With rev-vdW-DF2, we obtain for the dissociation of Mo(NH2)F5* into MoF5* and NH2* on Mo/N-terminated β-Mo2N(001) a d(Mo–N) at the transition state for the bond being cleaved of 2.39 Å, an absolute value of the transition-state imaginary frequency, frozen slab of 131 1/cm, a net Bader charge of the adsorbate at the transition state of -1.60 e and a zero-point vibrational energy correction to the forward reaction barrier of -0.02 eV.
Calculations on HfCl4 adsorbed on a full inhibitor layer of acetic acid (bound by AcOH + OH* → C2H3O2* + H2O; 6.7 per nm²) on a-HfO2 with an OH site density of 6.7 sites/nm² (surface cell area 1.19 nm²) with rev-vdW-DF2//r²SCAN+rVV10 (remark: not checked against measurements; one patch of a glass that a learned potential made) yield a molecular adsorption energy (negative if bound) of -1.36 eV.
Calculations on the dissociative (e,2e) ionization of gas-phase Sc(OH) to OH⁺ and neutral Sc with ωB97M-V//ωB97X-D3(BJ) (remark: not checked against measurements; spin-contaminated) yield a thermochemical threshold Eth(0 K) of 17.81 eV.
Calculations on P21/c monoclinic HfO2 with 6.25% Gd and 6.25% Sc cation-site substitution and 3.12% compensating O-site vacancies (zero stress, one Hf28Gd2Sc2O62 special quasirandom structure (SQS)) with DFT-HSE06 (remark: not checked against measurements; 4f levels left out) yield a computed band gap (counting any defect levels) of 5.49 eV.
With binary-encounter-Bethe (BEB) theory on Hartree-Fock orbitals with an ωB97M-V threshold, we obtain for gaseous SiH2=NH (name: silanimine) (remark: not checked against measurements) an electron energy at which the ionization cross section peaks of 68 eV.
With HISS, we obtain for amorphous indium zinc oxide (In:Zn = 1:3 in atomic ratio) with interstitial hydrogen (remark: a learned potential made the glass; not checked against measurements) a standard deviation among samples of the +1/-1 charge-state transition level, taking the energetically most favourable site for each charge and only hydridic H at charge -1 of 0.12 eV.
With PW6B95-D3(BJ)//ωB97X-D3(BJ), we obtain for the bimolecular gas-phase abstraction step Cl + Ga(CH3)3 → Ga(CH2)(CH3)2 + HCl (remark: the same calculation in ωB97M-V missed its lab check on activation energies; the saddle lies below the separated products) an enthalpic barrier at 298 K from infinitely separated reactants along the doublet reaction path of -34.0 kJ mol⁻¹.
Calculations on Si(CH3)2(NH2)–NHSiH3 + H3O⁺(aq) (Si–N acid hydrolysis, SiCN cluster model) (3 extra explicit H2O, [etchant] = 1 M, associative pathway) with PBE0-D3(BJ)/SMD//B3LYP-D4 (remark: this method missed its lab check; ωB97M-V's Si-N barriers are far below those from measured etch rates) yield a ΔG‡ at 25 °C (maximum rise in G from the reactants or any prior minimum) of 47.7 kJ mol⁻¹ and a per-bond log10 TST rate (rate in s⁻¹) for 1 M etchant at T = 25 °C of 4.4.
Calculations on gaseous CuI2 (name: copper diiodide) with ωB97M-V//ωB97X-D3(BJ) (remark: the double hybrid and the other functionals disagree; includes a large, rough spin-orbit shift) yield an IE_v of 8.73 eV.
With harmonic transition-state theory on rev-vdW-DF2, we obtain for the H-transfer step from adsorbed CH3CH2CH2CH3 to the Ru(0001) surface, CH3CH2CH2CH3* → CH3CH2CH2CH2* + H* (remark: this method missed its lab check on barriers) a log10 k_fwd (s⁻¹) at 200 °C of 7.0, a log10 k_fwd (s⁻¹) at 300 °C of 7.9, a log10 k_fwd (s⁻¹) at 400 °C of 8.6, a log10 of the reverse reaction rate per site in s⁻¹ at unit coverages and 300 °C of 5.6 and a reactive sticking coefficient at 300 °C (log10) of -3.2.
With r²SCAN ΔSCF on r²SCAN+rVV10 geometries, we obtain for a Cl atom (bonded to Si, and to Zn of the surface) of intact adsorbed SiMe3Cl on bare non-crystalline InGaZnO4 (surface coverage 0.86 nm⁻²) (remark: its lab check passed, but had no case like this; one small patch, and a learned potential made the glass; at best metastable, as a reacted form is lower) a Cl 2p3/2 binding energy (referenced to the vacuum level of the adsorbate-free surface, calibrated to one measured line) of 206.20 eV.
With optB88-vdW//rev-vdW-DF2, we obtain for the reaction Mo((CH3)3CN)2(N(CH3)2)2* + O* → Mo((CH3)3CN)2(CH3NCH2)(N(CH3)2)* + OH* on Mo(110) precovered with 4.6 O per nm² (supercell area of 1.75 nm²) (remark: the same calculation in rev-vdW-DF2 missed its lab check on clean surfaces' barriers; the clean surface's cell may differ in width) a ΔEa,app (covered − clean), with gas-phase reference states of 0.86 eV.
With HSE06-D3(BJ)//r²SCAN+rVV10, we obtain for the reaction AsH3(g) → AsH2* + H* (dissociative adsorption; AsH2 goes to the Ga atom and H to the As atom) at the two atoms of one dimer (bare Ga and bare As) on clean c(4×4)α-reconstructed GaAs(001) surface (central dimer of the block, 1.28 nm² surface cell) (remark: r2SCAN+rVV10 missed its lab check on barriers) an Ea (relative to the adsorbed state) of 1.22 eV, a relative energy of the transition state (zero = separated reactants) of 0.42 eV and an energy barrier of the reverse step of 1.23 eV.
With ωB97M(2)//PBE0-D3(BJ), we obtain for the gas-phase reaction Ir(C5Me5)(C2H4)2 → Ir(C5Me5)(C2H4) + C2H4 (remark: not checked against measurements) a ΔH_diss(298 K) of the bond of 210.3 kJ mol⁻¹.
With r²SCAN+rVV10, we obtain for TaCl5 adsorbed on a free monolayer of MoS2, with one top S in 16 missing (coverage 0.72 per nm², intact) a shortest adsorbate–surface Ta–S distance of 3.38 Å and a largest Δd(Ta-Cl) on adsorption of 0.049 Å.
With DFT-r2SCAN, we obtain for an O atom (neighbours Zn at 1.92 Å (which has 3 O), Zn at 1.96 Å (4 O), Zn at 2.03 Å (4 O), Zn at 2.06 Å (5 O); 2.75 Å from the defect) at an O vacancy (charge +2; the missing O was bonded to 1 In and 3 Zn; nearest metals In at 2.3 Å, Zn at 2.4 Å, Zn at 2.5 Å, Zn at 2.7 Å and Zn at 3.3 Å) in a-In-Zn-O (cation ratio In:Zn = 1:2) (remark: such values missed their lab check; a learned potential made the glass) a C_Q(¹⁷O) of 3.27 MHz and an electric-field-gradient (EFG) asymmetry η of 0.13.
With PBE0-D3(BJ)/SMD//B3LYP-D4, we obtain for the aqueous cleavage of the Ge-H bond of GeH(GeH3)(OH)-H (a cluster model of germanium) by OH⁻ (3 further explicit waters, etchant at 1 mol/L, an alternative to the lowest path found, associative path) (remark: this method missed its lab check; ωB97M-V's barriers for Ge and SiGe are far above those from measured etch rates) a ΔG‡ at 25 °C (maximum rise in G from the reactants or any prior minimum) of 108.2 kJ mol⁻¹.
With DD-r²SCAN, we obtain for P on Si's site next to interstitial O in 4H-SiC (P63mc) (in its lowest form at each charge) (remark: not checked against measurements) a relaxation volume of the defect with charge -1, electron chemical potential at the VBM of 7.2 Å^3, a trace of the relaxation volume tensor for q = -1, EF at the CBM of 6.7 Å^3, a dΔE_f/dε for (001) in-plane biaxial strain (positive in tension), q = -1, εF = 0 at the VBM of -147 meV/%, a strain derivative of the defect formation energy for uniaxial stress along [100] (tensile strain positive), charge state -1, EF at the VBM, minimum over defect orientations of -66 meV/% and a max. dE_f/dε over orientations (uniaxial stress ∥ [100], tensile ε > 0, q = -1, EF = E_VBM) of -43 meV/%.
With DFT-PBEsol, we obtain for substitutional Ge (Ta site) at the 1/2⟨111⟩ dislocation of edge character in tantalum metal (Ta) (Im-3m) (Burgers vector b = 1/2⟨111⟩, ξ = ⟨112⟩, glide on (110), linear defect density of 1 per 8.0 Å) a Ge nearest-neighbour distance at the dislocation core of 2.57 Å, a Löwdin atomic charge of Ge at the dislocation core of -0.41 e, a lowest-energy site to core center distance of 0.8 Å and an excess Voronoi cell volume at its preferred segregation site in the solute-free core of -2.7 %.
With DFT-HSE06, we obtain for the N self-interstitial (N_{i}) in gallium(III) nitride (GaN) (charge +1, spin 1, about Cs symmetry, nucleus: Ga with 4 N at 1.92 to 1.95 Å, 4.58 Å from the atom with the most spin, mean of 2 alike) a ⁶⁹Ga quadrupole coupling constant of -6.86 MHz, an EFG asymmetry (Vxx − Vyy)/Vzz of 0.32, a net unpaired spin inside the atomic Voronoi polyhedron of 0.003 electrons, a s-projected spin magnetization within the atom's PAW sphere of 0.001 electrons, a spin-up minus spin-down p occupation in the atom's PAW sphere of 0.002 electrons and a d contribution to the site's PAW-sphere spin magnetisation of 0.001 electrons.
With transition-state theory on HSE06-D3(BJ)//r²SCAN+rVV10 with a ωB97M-V cluster correction, we obtain for the reaction SnH4(g) + H* → SnH3* + H2(g) (exchange with a surface group; the two bonds swap partners) at a surface Ge atom on H-covered Ge(111) (1.25 nm² cell) (remark: not checked against measurements) a decadic logarithm of the rate per available site in 1/s, from the gas phase over the barrier, at 1 Torr and 300 °C of -13.8, a decadic logarithm of the rate per available site in 1/s, from the gas phase over the barrier, at 1 Torr and 400 °C of -11.2, a decadic logarithm of the rate per available site in 1/s, from the gas phase over the barrier, at 1 Torr and 500 °C of -9.3, a log₁₀ of the first-order rate constant for reaction from the adsorbed state, in s⁻¹, at 300 °C of -6.3, a log₁₀ of the first-order rate constant for reaction from the adsorbed state, in s⁻¹, at 400 °C of -3.5 and a log₁₀ of the first-order rate constant for reaction from the adsorbed state, in s⁻¹, at 500 °C of -1.4.
With optB88-vdW//rev-vdW-DF2, we obtain for Ir(acac) adsorbed on Ir(111) (acac: acetylacetonate) (remark: the same calculation in rev-vdW-DF2 missed its lab check) a formation energy referenced to solid Ir and gas-phase CH4, H2O and H2 of 5.30 eV.
With DFT-r2SCAN, we obtain for wurtzite AlN with Hf on 8.33% of the cation sites and C on 8.33% of the anion sites (zero stress, single Al44Hf4C4N44 SQS, homogeneous polarization switching via the nonpolar h-BN-like phase) (remark: not checked against measurements) a polarization switching barrier of 200.1 meV per formula unit, an energy of the switched state relative to the initial state, with the dopant sites unchanged of 18.6 meV per formula unit and a spontaneous polarization Ps (half the switched charge along c) of 123.7 μC/cm2.
Calculations on the gas-phase reaction MoO2Br2 + SiCl(OSiH3)3 → MoO2BrCl + SiBr(OSiH3)3 (second reactant: a molecular model of a chloride; surface modeled: silica) with ωB97X-D3(BJ) yield an activation entropy at 298 K and 1 bar relative to the separated reactants on the singlet surface of -239.4 J/(mol K) and a zero-point energy correction to the activation enthalpy from separated reactants (singlet pathway) of 5.0 kJ mol⁻¹.
With r²SCAN + Boltzmann transport with a constant mean free path, we obtain for La2Ni2In (P4/mbm) (r2SCAN structure) (remark: this method missed its lab check; the mean Hall coefficient's sign depends on the scattering that is assumed) a normal Hall coefficient at 295 K (low field along a, negative for n-type conduction) of 2.45 ×10⁻¹⁰ m³/C, an ordinary weak-field Hall coefficient at 295 K with the field along the c axis (negative for electron-like carriers) of 1.10 ×10⁻¹⁰ m³/C and a 295 K ordinary Hall coeff. (low field, avg. over directions, − for electrons, + for holes) of 2.00 ×10⁻¹⁰ m³/C.
Calculations on the reaction Si3H8(g) → Si2H5* + SiH3* (dissociative adsorption) at two neighbouring atoms of a step's edge (bare Si and bare Si) on otherwise H-covered Si(001)-2×1 with unrebonded SB steps (4.73 nm² cell) with transition-state theory on rev-vdW-DF2//r²SCAN+rVV10 (remark: r2SCAN+rVV10 missed its lab check on barriers; a spin crossing wasn't calculated) yield a log₁₀ of the first-order rate constant for reaction from the adsorbed state, in s⁻¹, at 800 °C of 10.0 and a log₁₀ of the first-order rate constant for reaction from the adsorbed state, in s⁻¹, at 1000 °C of 10.3.
With ωB97M-V/C-PCM//B3LYP-D4, we obtain for the aqueous cleavage of the Si-O bond of SiF3-OB(OH)2 (a cluster model of borosilicate glass) by OH⁻ (3 further explicit waters, etchant at 1 mol/L, an alternative to the lowest path found, associative path) (remark: this method missed its lab check) a ΔG‡ at 25 °C (maximum rise in G from the reactants or any prior minimum) of 67.2 kJ mol⁻¹.
Calculations on the recoil ejection of F from the surface of rearranged form of amorphous SiO2 with F (topmost F, bonded to 1 surface Si atom, initial velocity along the outward normal, 1.45 nm² supercell, T = 0 K) with DFT-r2SCAN (remark: a learned potential made the glass) yield a fluorine–silicon bond length to the surface before the kick of 1.57 Å, a pre-kick Bader charge of the kicked F of -0.83 e and a pre-recoil average Bader net charge of the silicon atoms bonded to it of 3.25 e.
Calculations on the gas-phase reaction WOCl4 → WCl4 + O with a collision-limit estimate on PBE0-D3(BJ) (remark: not checked against measurements) yield an upper limit of log10 k∞ (k∞ in s⁻¹) at 200 °C of -44.8, an upper limit of log10 k∞ (k∞ in s⁻¹) at 300 °C of -34.0 and an upper limit of log10 k∞ (k∞ in s⁻¹) at 400 °C of -26.3.
Calculations on gaseous Et2S⁺ (doublet, cation of: diethyl sulfide) with ωB97X-D3(BJ) yield a shortest carbon–hydrogen bond length of 1.099 Å, a greatest internuclear distance among the carbon–hydrogen bonds of 1.106 Å, a C–C bond distance of 1.524 Å and a d(C-S) of 1.781 Å.
With r²SCAN with spin–orbit coupling + Boltzmann transport with a constant relaxation time, we obtain for Zr3Cu4Ge2 (P-62m) (r2SCAN-optimized geometry) (remark: the same calculation in r2SCAN missed its lab check on Hall coefficients for a constant mean free path) a normal Hall coefficient at 295 K (low field along a, negative for n-type conduction) of -2.64 ×10⁻¹⁰ m³/C, an ordinary weak-field Hall coefficient at 295 K with the field along the c axis (negative for electron-like carriers) of -0.110 ×10⁻¹⁰ m³/C and a 295 K ordinary Hall coeff. (low field, avg. over directions, − for electrons, + for holes) of -1.80 ×10⁻¹⁰ m³/C.
With scalar-relativistic PBE0, we obtain for an isolated system of one neutral beryllium atom and one neutral lutetium atom (state: lowest found, energy reference: free atoms) (remark: not checked against measurements) an interatomic potential energy U(r) at r = 0.45 Å of 626.1 eV, an interatomic potential energy U(r) at r = 0.5 Å of 456.2 eV, an interatomic potential energy U(r) at r = 0.6 Å of 257.9 eV, an interatomic potential energy U(r) at r = 0.7 Å of 155.6 eV, an interatomic potential energy U(r) at r = 0.8 Å of 96.94 eV and an interatomic potential energy U(r) at r = 0.9 Å of 61.10 eV.